DFT results

Mo1 Nb4 (I4/m, tetragonal), (110)-oriented surface, d_slab = 10.3 Å / PBEsol / surface energy γ: 2.69 J/m²
Co4 Ga1 Se8 (F-43m, cubic), (001)-oriented surface, d_slab = 5.0 Å / r²SCAN+rVV10 / surface energy γ: 0.55 J/m²
Al2 Ir1 (Cmcm, orthorhombic), (001)-oriented surface, d_slab = 23.1 Å / MACE-MPA-0 (machine-learned potential) / surface energy γ: 1.41 J/m²
YAuIn (P-62m), (10-10) surface, 13.2 Å film / PBEsol / surface energy γ: 1.42 J/m²
C1 Ge2 Si2 (Cm, monoclinic), (010)-oriented surface, d_slab = 5.4 Å / vdW-DF3-opt1 (remark: doubtful: it includes the strain energy of another functional's geometry) / surface energy γ: 1.45 J/m²
C1 Si3 (Cmcm, orthorhombic), (001)-oriented surface, d_slab = 8.3 Å / MS-PBEl (remark: doubtful: it includes the strain energy of another functional's geometry) / surface energy γ: 1.61 J/m²
Al4 Mo1 (I4/m, tetragonal), (110)-oriented surface, d_slab = 9.3 Å / PET-OMat-S (machine-learned potential) / surface energy γ: 1.56 J/m²
Ag2 Ge1 S1 Se2 (Cmc21, orthorhombic), (100)-oriented surface, d_slab = 18.2 Å / r²SCAN / surface energy γ: 0.13 J/m²
SrHfB2C2 (P-3m1), (11-20) surface, 7.4 Å film / PET-MAD-S 1.6 (machine-learned potential) / surface energy γ: 1.01 J/m²
Br2 Ca1 Hg1 (R-3m, rhombohedral), (11-20)-oriented surface, d_slab = 14.5 Å / MS-PBEl (remark: doubtful: it includes the strain energy of another functional's geometry) / surface energy γ: 0.22 J/m²
Ir1 Rh1 W2 (I4/mmm, tetragonal), (100)-oriented surface, d_slab = 5.8 Å / PET-OMat-S (machine-learned potential) / surface energy γ: 3.19 J/m²
B2 Fe2 Gd1 (I4/mmm, tetragonal), (101)-oriented surface, d_slab = 10.0 Å / PBEsol / surface energy γ: 2.71 J/m²